Calculated properties

When a C atom (in C9H23HfN2O; bonded to H, O and 2 C) of the adsorbed product of the step O-Hf(NEtMe)3* + iPrOH → O-Hf(NEtMe)2(OiPr)* + HNEtMe (earlier: Hf(NEtMe)4 binds at O-H and loses NEtMe as HNEtMe) on α-cristobalite SiO2(101) surface with 4.9 single silanol groups per nm² (areal coverage of 0.61 per square nanometer) is calculated with HSE06 ΔSCF on r²SCAN+rVV10 geometries (remark: its lab check passed, but had no case like this; the product may have lower forms), the binding energy E_b of the carbon 1s level with respect to the vacuum level of the surface without adsorbates (calibrated to one measured line) is 291.81 eV. When a C atom (bonded to 3 C) of intact adsorbed Pt(MeCp)Me3 on bare Mo(110) (coverage 0.89 per nm²) is calculated with RPBE ΔSCF on r²SCAN+rVV10 geometries (remark: its lab check passed, but had no case like this; partly dissociated, with a bond stretched by over 18%), the BE(C 1s) relative to the Fermi edge with single-line experimental calibration is 283.84 eV. We ran RPBE ΔSCF on r²SCAN+rVV10 geometries on a C atom (in C4HF6; bonded to 2 F and C) of reacted hexafluorobutadiene (turned into C4HF6 (with H from the slab, on Ru)) on H/Ru(0001) (1 ML, fcc hollow) (areal coverage of 0.99 per square nanometer) (remark: its lab check passed, but had no case like this; other products may be lower) and found that its BE(C 1s) relative to the Fermi edge with single-line experimental calibration is 288.06 eV.